Simulation summary

At the r2SCAN-D4//ωB97X-D3(BJ) level, the reactant complex of the gas-phase protolysis W(OH)2Br3 + H2O → W(OH)3Br2 + HBr (doublet) (remark: not checked against measurements; strong spin-orbit coupling is left out) shows a H(298 K) − ΣH(free reactants, 298 K) of -71.9 kJ mol⁻¹.
According to DFT (LDA), an antiparallel bilayer of CdI2-type ZnBr2 on SnSe2 sliding from AbC AcB to AbC BaC stacking (registry given bottom first, anions in caps, strained to a shared lattice constant a) (remark: not checked against measurements) has a cell parameter a of 3.721 Å, a change in the potential step ΔV = V(vacuum above) − V(vacuum below) of -32.3 mV, a magnitude of ΔP_2D/2 on switching (out-of-plane dipole per unit area) of 0.143 pC/m, a sliding barrier per cell (AbC AcB start) of 15.63 meV per unit cell, a sliding barrier per unit area out of AbC AcB stacking of 1.303 meV/Å² and a sliding barrier per cell (AbC BaC start) of 11.81 meV per unit cell.
According to PW6B95-D3(BJ)//ωB97X-D3(BJ), gaseous MoH2(EtCp)(SiH3) has a singlet–triplet energy difference (singlet minus triplet) of 7.9 kJ mol⁻¹.
According to rev-vdW-DF2, a 5-atom Ni cluster on bare wurtzite ZnO(10-10) (lowest form found, unreacted with the surface) (remark: the same calculation in r2SCAN+rVV10 missed its lab check; the program warned about an electronic state) has an average energy per atom needed to remove all atoms of the cluster from the surface to vacuum as free atoms of 3.46 eV.
At the DFT (r2SCAN) level, an In atom (bonded to 5 O; to 6 O without the defect; 3.82 Å from the defect) at an O vacancy holding two H (charge +2; as one H on metal and a hydroxyl; the missing O was bonded to 3 In and 1 Zn; nearest metals Zn at 1.9 Å, In at 2.1 Å, In at 2.2 Å, Ga at 3.7 Å and In at 3.8 Å) in amorphous oxide with a metal composition of In:Ga:Zn = 2:1:2 (remark: not checked against measurements; a learned potential made the glass; without the cell's charged background, about 0.2 eV higher per unit of positive charge; with the core hole its sign may differ) shows an initial-state In 1s core-level binding energy shift relative to the In average in the defect-free film of 0.10 eV and an initial-state In 1s core-level shift (CLS) from the same atom's binding energy in the pristine structure of -0.18 eV.
At the r2SCAN+rVV10 level, the etch step *TaO + *F → TaOF(g) (the Ta is an adatom, and takes F from the terrace) on Ta(110) with 7.3×10¹⁴ cm⁻² F adsorbed on the terrace (1.23 nm² supercell) (remark: not checked against measurements) shows a ΔE$_{rxn}$ including desorption of the products of 5.55 eV, an energy of reaction to the adsorbed products, desorption energy not included of 0.16 eV, an energy change on desorption of the gaseous product of 5.39 eV, an energy of reaction forming the adsorbed product, lowest-energy structure found of -0.06 eV and a product desorption energy, starting from its lowest-energy adsorption mode found of 5.61 eV.
At the ωB97M-V/SMD//B3LYP-D4 level, hydrolytic cleavage of the indium–phosphorus bond of the InP model compound InCl$_2$(H$_2$O)-PH$_2$ by H2O in an aqueous medium (hydrolyzed in pure water, 3 more waters included explicitly) (remark: this method missed its lab check; includes the metal's uptake of water; the metal may hold too few waters) shows a ΔE$_{elec}$ of the product complex vs. separated reactants of -17.5 kJ mol⁻¹.
According to hybrid DFT (HSE06), the sulfur-selenium pair (SSi–SeSi) in diamond cubic Si (charge +1, spin 1/2, about C3v symmetry, nucleus: Si with 4 Si at 2.35 to 2.36 Å, 3.86 Å from the atom with the most spin, mean of 3 alike) (remark: probably depends on the cell's size; sensitive to the k-mesh; the isotropic part lacks core polarization) has a ²⁹Si a$_{iso}$ of -14.8 MHz and a silicon-29 dipolar hyperfine coupling constant (A∥ − A$_{iso}$)/2 of -0.46 MHz.
At the LAK on r2SCAN geometries level, a Ga atom (neighbours O at 1.80, 1.83 and 2.02 Å; H at 1.55 Å; nearest metal In at 2.99 Å; 1.55 Å from the defect) at an O vacancy holding two H (charge 0; as two H on metals; the missing O was bonded to 2 Ga; nearest metals Ga at 1.7 Å, Ga at 1.9 Å, Ga at 2.6 Å, In at 3.4 Å and In at 3.5 Å) in non-crystalline In-Ga oxide of metal composition In:Ga = 1:2 (remark: such values missed their lab check; a learned potential made the glass; includes a lasting rearrangement of the glass) shows a C_Q(⁷¹Ga) of 38.0 MHz and a η (EFG) of 0.60.
At the hybrid DFT (HSE06) level, the aluminum-titanium pair (AlZr–TiHf) in HfZrO$_4$ in Pc, no. 7 (polar orthorhombic phase, Hf and Zr in alternate (001) planes, charge -2, spin 1/2, about C1 symmetry, nucleus: Zr with 7 O at 2.05 to 2.23 Å, 3.4 Å from the atom with the most spin) shows a spin density integrated over the atom's Voronoi cell of 0.003 electrons, a site-projected net spin of s character (PAW sphere) of 0.001 electrons and a d-orbital spin population in the atom's PAW sphere of 0.002 electrons.
According to DFT (r2SCAN), (111) cleavage of PbSe in Fm$\bar{3}$m, no. 225 (cleavage between adjacent Se and Pb planes spaced 1.78 Å apart) has an unrelaxed separation energy at an opening displacement of 0.15 Å of 0.032 J m-2, an unrelaxed separation energy at an opening displacement of 0.3 Å of 0.122 J m-2, an unrelaxed separation energy at an opening displacement of 0.45 Å of 0.256 J m-2, an unrelaxed separation energy at an opening displacement of 0.6 Å of 0.422 J m-2, an unrelaxed separation energy at an opening displacement of 0.8 Å of 0.674 J m-2 and an unrelaxed separation energy at an opening displacement of 0.96 Å of 0.887 J m-2.
At the r2SCAN+rVV10 level, a gain peak (mostly the rock of CH3 bonded to N; the lower in wavenumber of 2 such) in the infrared difference spectrum (after less before, reacting groups only, field normal to the surface, 20 cm-1 line width) of the step O-H* + Hf(NMe2)4 → O-Hf(NMe2)3* + HNMe2 on fully passivated Ge(100)-2×1 with one OH on each dimer atom along one side of the row and one H on each along the other (1.3 nm² surface cell) (remark: not checked against measurements; the product may have lower forms) shows a gain in integrated IR intensity per cell, taken as that of one line of matching height of 8.5 km/mol.
According to rev-vdW-DF2, atomic O adsorbed on Rh(211) precovered with 1.7 (EtCp) per nm² (1.78 nm² cell) has a Bader net charge Q$_{ads}$ of -0.75 e, a change in surface work function after adsorption of 0.14 eV and a highest harmonic vibrational frequency of the adsorbate of 532 cm^-1.
At the DFT (r2SCAN) level, an In atom (bonded to 6 O; to 5 O without the defect; 2.55 Å from the defect) at interstitial H (charge -1; as a hydroxyl; nearest metals In at 2.4 Å, In at 2.5 Å, In at 2.5 Å, In at 2.6 Å and Ga at 3.0 Å) in non-crystalline In-Ga oxide of metal composition In:Ga = 2:1 (remark: not checked against measurements; a learned potential made the glass; metals trap two of the electrons, and in HSE06 such forms are almost never as stable as charge +1; includes a lasting rearrangement of the glass; without the cell's charged background, about 0.2 eV higher per unit of positive charge; with the core hole its sign may differ) shows an initial-state In 1s core-level binding energy shift relative to the In average in the defect-free film of 0.02 eV and an initial-state In 1s core-level shift (CLS) from the same atom's binding energy in the pristine structure of -0.19 eV.
At the r2SCAN on r2SCAN+rVV10 geometries level, one Kr atom in a-Sc$_2$O$_3$ (guest in the most stable position of one cell, its centre 0.8 Å from the nearest atom of the empty glass, nearest guest–host pair Kr–O at 2.69 Å) (remark: not checked against measurements; a learned potential made the glass; bonds of the glass change) shows an E$_{sol}$ (vs. free gas, < 0 if bound) of 3.24 eV.
At the ωB97M-V/SMD//B3LYP-D4 level, the aqueous cleavage of the Si-O bond of Si(OH)3-OGa(OH)2(H2O) (a cluster model of a silicate of Ga) by F⁻ (3 further explicit waters, etchant at 1 mol/L, associative path) (remark: this method missed its lab check; a lower path may exist; the metal has fewer neighbors than in many solids, so may react far more easily than its film; the metal may hold too few waters; forms with a further bridge, which can be much lower, were left out) shows a gas-phase electronic contribution to the activation free energy at 25 °C of 67.2 kJ mol⁻¹, a continuum solvation contribution to the Gibbs energy of activation at 25 °C of 0.1 kJ mol⁻¹, a vibrational zero-point term in the activation Gibbs energy at T = 25 °C of -4.3 kJ mol⁻¹ and a ΔH$_{therm}$ contribution to ΔG‡(25 °C) of 1.1 kJ mol⁻¹.